DFT results

- MnPt in P4/mmm, #123: PBE (remark: not the ground state) volumetric mass density 13.72 g/cm^3, mean nearest-neighbour distance 2.715 Å, unit-cell edge length a 2.949 Å, unit-cell parameter c 3.479 Å, ⟨d⟩ from the Pt site to its 8 NNs 2.715 Å; vs experiment: a = 2.83, c = 3.665 Å (L1_0, primitive tetragonal cell)
- Al2CaHfO6 in P4/mmm, #123: r2SCAN volumetric mass density 6.347 g/cm^3, mean nearest-neighbour distance 1.959 Å, unit-cell edge length a 3.632 Å, unit-cell parameter c 7.308 Å, ⟨d⟩ from the Ca site to its 12 NNs 2.680 Å